Simulation summary

With HSE, we obtain for oxygen interstitial near the heterointerface of an amorphous HfO₂ film on amorphous In₃GaZn₂O₈ (interface 2, 0.5 Å into a-In₃GaZn₂O₈, bonds to 1 Hf + 1 O + 2 Zn (q = 0) and to 2 Hf + 1 Zn (q = -2)) (remark: one site in one model; a metastable level; includes a wider rearrangement of the stack; the defect moves or rebonds away from this site; this method missed its lab check) a Fermi level above the amorphous In₃GaZn₂O₈ VBM at which charge states -1 and -2 have equal formation energy of 1.05 eV, a thermodynamic transition level (-1/-2), energy below the conduction band minimum of amorphous In₃GaZn₂O₈ of 1.21 eV, a Fermi level above the amorphous HfO₂ VBM at which charge states -1 and -2 have equal formation energy of 1.03 eV and a thermodynamic transition level (-1/-2), energy below the conduction band minimum of amorphous HfO₂ of 4.52 eV.